DFT results

Q: What does r2SCAN+rVV10 give for the band of the antisymmetric Si-O stretch of O bonded to two Si (one mode per cell) at the reacting site before the step O-SiMe3* + HfCl4 → O-HfCl3* + SiMe3Cl (earlier: SiMe3(NMe2) binds at O-H and loses NMe2 as HNMe2) on α-cristobalite SiO$_2$(101) slab bearing 4.9 single silanols (≡Si-OH) per square nanometer of surface (1.6 nm² cell) (remark: such values missed their lab check in r2SCAN+rVV10)?
A: The harmonic vibrational wavenumber ν̃ is 1085 cm^-1 and the harmonic frequency of the deuterated isotopologue (D replacing H) is 1085 cm^-1.